* wurtzite CdS (P6₃mc) in which Ga replaces 6.25% of the Cd atoms, a dopant density of 1.2×10²¹ cm⁻³, periodic array of neutral dopants, at the undoped r2SCAN+rVV10 lattice, no spin-orbit coupling: LAK on r2SCAN geometries (remark: not checked against measurements) ratio of free-electron concentration to dopant concentration 1
* bare tetragonal SrTiO3(001), TiO2-ended, ordered monolayer of the amine C8H19N (R-NH2 → RNH2*, R = octyl), 3.3 molecules per nm², 1 per cell: optB88-vdW on rev-vdW-DF2 geometries (remark: not checked against measurements) energy of reaction per attached molecule starting from the unfunctionalised substrate and the gas (negative if downhill) -2.08 eV
* a single In adatom on Mo(100): transition-state theory on PBEsol (remark: the same calculation in r2SCAN+rVV10 missed its lab check on barriers) per-path rate constant for hopping in the lowest-barrier direction at 25 °C 0.0024 s⁻¹, per-path rate constant for hopping in the lowest-barrier direction at 100 °C 2.7 s⁻¹, per-path rate constant for hopping in the lowest-barrier direction at 250 °C 8100 s⁻¹, per-path rate constant for hopping in the lowest-barrier direction at 400 °C 680000 s⁻¹
* an extra Co atom in amorphous SiOₓ with x = 1.75, mean over cells' lowest sites: HSE06 on r2SCAN geometries (remark: not checked against measurements; the glass is a bond-switching model; charge or spin leaves the guest in some cells; inside a band) ε(+3/+2) − E_v -0.69 eV
* hydrogen interstitial near the interface between orthorhombic HfO₂(100) and amorphous Al₂O₃, 6.3 Å into the orthorhombic HfO2 from interface 2, bonded to 1 O at charge +1, bonded to 2 Hf at charge -1: r2SCAN meta-GGA (remark: one site in one model; shallow levels aren't counted; its depth differs with its charge) lowest-formation-energy charge state at the VBM of orthorhombic HfO₂ 1 e, favored charge state at E_F = E_C of orthorhombic HfO₂ -1 e
* aqueous-phase scission of the indium–oxygen bond in In(OH)₂(H₂O)-OIn(OH)₂(H₂O) (a molecular model for In₂O₃) by H₃PO₄, 3 further explicit waters, etchant at 1 mol/L, a path on which the metal first binds the new group: LC-ωPBE-D3(BJ)/SMD//B3LYP-D4 (remark: this method missed its lab check; the metal has fewer neighbors than in many solids, so may react far more easily than its film; the metal may hold too few waters; ωB97M-V's barriers on metals are below measured ones; forms with a further bridge, which can be much lower, were left out) Gibbs energy of activation at 25 °C taken as the largest increase from the reactants or any preceding minimum 49.5 kJ mol⁻¹, log10 of the Eyring rate constant per bond (s⁻¹) at 25 °C and 1 M etchant 4.1
* H₂O₂(ads) on clean Pd(111), coverage 0.95 per nm², intact: rev-vdW-DF2 (remark: at best metastable, as a reacted form is lower in r2SCAN+rVV10) shortest O-Pd bond length between adsorbate and surface 2.32 Å
* Ir(111)-(2×2)-O (fcc hollow, 1/4 ML), band of the C-H stretch of CH bonded to two C and Ru (the lower in wavenumber of 2 such; one mode per cell) at the reacting site after the step Ru(EtCp)2 → C14H17Ru* + H* (Ru(EtCp)2 dissociates at a C-H bond of an ethyl's CH3), 1.0 nm² cell: r2SCAN+rVV10 (remark: not checked against measurements; the product may have lower forms) integrated IR absorption intensity per cell, polarised along the surface normal 1.8 km/mol
* Si3Ge (P-4m2) with As on 0.521% of the Si sites (1.9×10²⁰ cm⁻³), ordered alloy, periodic array of neutral dopants, site beside 2 Si and 2 Ge, at the undoped r2SCAN lattice, site symmetry mm2, no spin-orbit coupling: TASK on r2SCAN geometries (remark: not checked against measurements; another form is close in energy, and other methods may prefer it) impurity scattering potential for electrons (rms matrix element times cell volume) at q = 0.40 Å⁻¹ and 0.20 eV from the conduction band edge 59 eV Å³
* gaseous ZnEt(SH), name: ethyl(sulfanyl)zinc: G0W0@ωB97X-D3(BJ)//ωB97X-D3(BJ) (remark: not checked against measurements) binding energy of occupied level 2, counted from the highest, with levels of like energy grouped 9.7 eV, binding energy of occupied level 3, counted from the highest, with levels of like energy grouped 11.5 eV, binding energy of occupied level 4, counted from the highest, with levels of like energy grouped 12.6 eV, binding energy of occupied level 5, counted from the highest, with levels of like energy grouped 13.0 eV, binding energy of occupied level 6, counted from the highest, with levels of like energy grouped 13.6 eV, binding energy of occupied level 7, counted from the highest, with levels of like energy grouped 14.6 eV
* V_O near the a-La₂O₃/a-SiO₂ interface, 3.3 Å into the amorphous SiO2 from interface 1, at a site bonded to 2 Si: r2SCAN meta-GGA (remark: one site in one model; not converged with the cell's size; the same calculation in HSE06 missed its lab check) thermodynamic transition level ε(0/-2) relative to the valence band maximum of amorphous La₂O₃ 3.15 eV
* one hydrogen atom introduced into the amorphous W₃₆Si₁₄N₅₀ structure, in one cell, at the most stable site, with nearby atoms W 1.86, W 1.91, N 2.45 Å away, without zero-point energy: r2SCAN meta-GGA (remark: not checked against measurements; a site's energy may be too low, if the glass itself settled; a learned potential made the glass) energy change per atom on dissolving from H₂ gas into the most stable site -0.74 eV
* gaseous WCl5(NEt2), name: pentachloro(diethylamido)tungsten: ωB97M-V//ωB97X-D3(BJ) N 2p contribution to the orbital from which the electron is removed in vertical ionisation 45 %, Cl 3p contribution to the orbital from which the electron is removed in vertical ionisation 28 %, W 5d contribution to the orbital from which the electron is removed in vertical ionisation 12 %, C 2p contribution to the orbital from which the electron is removed in vertical ionisation 9 %, H 1s contribution to the orbital from which the electron is removed in vertical ionisation 5 %, root-mean-square radius of the orbital emptied on vertical ionisation 2.1 Å
* cubic silicon (Fd3̄m), Si-site N impurity at the 90-degree Shockley partial dislocation, Burgers vector 1/6⟨112⟩, line along ⟨110⟩, glide plane (111), core structure: glide set, with the single-period reconstruction, one defect per 15.4 Å of line: HSE06 on r2SCAN geometries (remark: not checked against measurements) thermodynamically stable defect charge state at the core, midgap Fermi level 0.00 e, ground-state charge of the defect in bulk material away from the dislocation, E_F at the middle of the band gap 0.00 e, Fermi level above the bulk VBM at which the defect at the core changes between charge states +1 and 0 0.43 eV, Fermi level above the bulk VBM at which the defect at the core changes between charge states 0 and -1 0.63 eV, Fermi level above the bulk VBM at which the defect in the bulk changes between charge states +1 and 0 0.45 eV, Fermi level above the bulk VBM at which the defect in the bulk changes between charge states 0 and -1 0.94 eV
* α-cristobalite SiO2(101) with 4.9 single silanols per nm², band of the O-H stretch of weakly hydrogen-bonded OH bonded to Si (the higher in wavenumber of 2 such; one mode per cell) at the reacting site before the step O-HfI3* + H2S → O-HfI2(SH)* + HI (earlier: HfI4 binds at O-H and loses I as HI), 1.6 nm² cell: r2SCAN+rVV10 (remark: such values missed their lab check in r2SCAN+rVV10; rough for a hydrogen-bonded group) anharmonic frequency (Morse estimate) 3590 cm-1
* hydroxylated α-Al₂O₃(0001) surface with 15.3 bridging OH groups per nm², those unreacted O-H bonds that were held in place (19 per cell) around the step O-MoF5* + H2O → O-MoF4(OH)* + HF (earlier: MoF6 binds at O-H and loses F as HF), 1.4 nm² cell: finite-field PBEsol (remark: not checked against measurements; each bond is taken as a local mode) total IR absorption intensity of these bonds' stretches in the step's initial state (E-field along the surface normal) 247 km/mol
* yttrium-doped cubic SrTiO₃ (space group Pm-3m), 6.25% Sr-site substitution, 1.0×10²¹ cm⁻³, periodic array of neutral dopants, at the undoped r2SCAN lattice, no spin-orbit coupling: LAK on r2SCAN geometries (remark: the same calculation in HSE06 missed its lab check; forms that distort the whole host were lower) calculated doping-induced change in the separation of the host-like conduction and valence band edges 0.104 eV
* bare zinc-blende ZnS(110), Hf atom (bonded to 4 Cl, and to 2 S and Zn of the surface) of intact adsorbed HfCl4, coverage 0.82 per nm²: r2SCAN on r2SCAN+rVV10 geometries net Bader charge of the hafnium atom in the ground state 2.35 e
* C-for-O substitution with H introduced near the bixbyite In₂O₃(001)/amorphous Al₂O₃ heterointerface, 2.5 Å into the bixbyite In2O3 from interface 1: HSE06 hybrid DFT (remark: one site in one model; the defect moves or rebonds away from this site; an unsure charge correction; the passivant doesn't stay bonded at the defect; includes a wider rearrangement of the stack; its depth differs with its charge; not checked against measurements) binding energy (positive if bound) relative to interstitial H 7.3 Å into the bixbyite In2O3 (Fermi level at the VBM of bixbyite In2O3) 0.97 eV, binding energy (positive if bound) relative to interstitial H 7.3 Å into the bixbyite In2O3 (Fermi level at mid-gap of bixbyite In2O3) 0.97 eV
* Y-doped polar orthorhombic ZrO₂ (Pca2₁) with Y on 12.5% of cation sites and charge-compensating vacancies on 3.12% of O sites, (001) film at -2% biaxial strain, one quasi-random Zr28Y4O62 cell, single domain, axis 1 the long one and 3 along the polarization as counted from fluorite: r2SCAN+rVV10 (remark: not checked against measurements; a more distorted form of the stress-free polar phase is lower; linear only in small strains; functionals disagree widely) out-of-plane d33,f of a substrate-clamped film 1.75 pm/V
* tetragonal rutile tin dioxide, Co_{Sn}, charge +1, spin 1, about C2v symmetry, nucleus: Sn with 6 O at 2.03 to 2.28 Å, 3.92 Å from the atom with the most spin, mean of 2 alike: HSE06 hybrid DFT (remark: the ground state is unsure; the isotropic part lacks core polarization) isotropic ¹¹⁹Sn hyperfine coupling constant A_iso 36.2 MHz, A_dip(¹¹⁹Sn) (A∥ = A_iso + 2A_dip) 2.41 MHz
* F diffusion along the coincidence interface between W (110) and the N-terminated (111) face of TiN, matched at 14:13 surface cells, rotated by 0.8°, TiN strained by 0.8% and -2.2%: DFT (PBEsol) (remark: the same calculation in r2SCAN missed its lab check; an idealized interface; metastable, as the host can rebuild around the defect) ΔE_seg (reference: most stable solute site in bulk W, negative = segregation favored) -3.24 eV
* bare Pt(111) substrate, ordered monolayer of the amine C4H11N (R-NH2 → RNH2*, R = butyl), 3.75 molecules per nm², 1 per cell: rev-vdW-DF2 (remark: this kind of calculation missed its lab check; such tilts were far too large) tilt angle of the tails relative to the surface normal 60 degrees
* Cu (Fm-3m), free-standing 1.14 nm thick (110) film, 9 atomic layers, with 5.5 Cl atoms/nm² adsorbed in an ordered layer on the top face: PBEsol on rescaled r2SCAN geometries (remark: not checked against measurements) adsorption energy per Cl atom relative to ½ Cl₂ (negative = bound, no ZPE) -2.17 eV
* ferroelectric orthorhombic hafnium oxide, C_{O}–C_{O} center, charge 0, at a 4-fold site of O, C1 symmetry, local vibrational mode: the highest of 2, mainly a stretch of C-C: HSE06 at r2SCAN's lattice (remark: its lab check passed, but had no case like this) vibrational frequency in the harmonic approximation 1403 cm-1
* bixbyite In2O3 (Ia-3), interstitial C, charge +4, no free-carrier scattering, 1e20 defects/cm³: r2SCAN + T-matrix and Boltzmann transport (remark: this method missed its lab check on dopants that give free carriers; the defect's scattering is probably a little low) k_L (T = 300 K, boundary scattering length 20 nm) 2.89 W/(m·K), k_L (T = 300 K, boundary scattering length 100 nm) 4.18 W/(m·K), k_L (T = 300 K, boundary scattering length 1000 nm) 6.62 W/(m·K)
* clean, 2×1-reconstructed (001) face of germanium, band of the Ge-B stretch of BH2 bonded to two Ge (mixed with the skeletal bend at GeH bonded to B and two Ge; the higher in wavenumber of 2 such; one mode per cell) at the reacting site after the step BH3(g) → BH2* + H* (at the two atoms of one dimer (bare Ge and bare Ge)), 2.6 nm² cell: DFT (PBEsol) (remark: other bonds also changed, which the equation doesn't show; the product may have lower forms) mean length of the bonds involved in the stretch 1.993 Å
* Al(CH₃CH(CH₂)CH₃)2Cl* → Al(CH₃CH(CH₂)CH₃)2* + Cl* step on η2-CuAl(001), Al/Cu-terminated, Miller indices for b < c < a: harmonic transition-state theory on rev-vdW-DF2 (remark: this method missed its lab check on barriers) log10 of the rate constant of the forward reaction in s⁻¹ at 200 °C 8.0, log10 of the rate constant of the forward reaction in s⁻¹ at 300 °C 8.9, log10 of the rate constant of the forward reaction in s⁻¹ at 400 °C 9.6, log10 of the reverse rate constant in s⁻¹ at 300 °C, per site at unit coverages 10.4, log10 of the probability of reaction per surface impingement from the gas at 300 °C 0.0
* amorphous 1:1:2 indium-gallium-zinc oxide, O atom (bonded to 1 In and 2 Ga; 2.95 Å from the defect) at two interstitial H from a split H2 (charge 0; as one H on metal and a hydroxyl; the metals nearest to either H are Zn at 1.6 Å, Zn at 2.5 Å, In at 2.6 Å, In at 2.6 Å and In at 2.8 Å): HSE06 on r2SCAN geometries (remark: such values missed their lab check; a learned potential made the glass) C_Q(¹⁷O) 4.77 MHz
* clean Cu₂O(111) surface, etch step *Cu + *OH + HBr(g) → *Cu-Br + H2O(g) (HBr turning OH into H2O; once the site has reacted with 1 HBr), 1.24 nm² cell: r2SCAN+rVV10 (remark: the surface is metastable, as it has a lower form) zero-point energy correction to the adsorption energy prior to reaction 0 eV, ΔZPE of reaction (isolated reactants to isolated products) 0.04 eV
* amorphous In-Zn-O with In:Zn = 1:1, In atom (neighbours O at 2.01, 2.03 and 2.14 Å; nearest metal Zn at 2.88 Å; 2.89 Å from the defect) with the most spin in its sphere at an O vacancy holding one H (charge 0; as H on metal; the missing O was bonded to 1 In and 2 Zn; nearest metals Zn at 1.6 Å, In at 2.1 Å, Zn at 2.3 Å, In at 2.9 Å and Zn at 3.4 Å): LAK on r2SCAN geometries (remark: not checked against measurements; a learned potential made the glass; the isotropic part lacks core polarization; this form is never the stable one in HSE06) isotropic hyperfine interaction with the indium-115 nucleus 2841 MHz, principal ¹¹⁵In hyperfine coupling constant of least magnitude 2740 MHz, intermediate-magnitude principal value of the ¹¹⁵In hyperfine tensor 2742 MHz, ¹¹⁵In hyperfine interaction along the principal axis of strongest coupling 3042 MHz
* extra Y atom in porous organosilicate glass (SiCOH) with two methyl groups to three Si, charge +2, Fermi level at mid-gap, mean over cells' lowest sites: PBEsol on r2SCAN geometries (remark: not checked against measurements; the glass is a bond-switching model) solution energy referenced to bulk Y 1.11 eV, solution energy referenced to the isolated Y atom -3.50 eV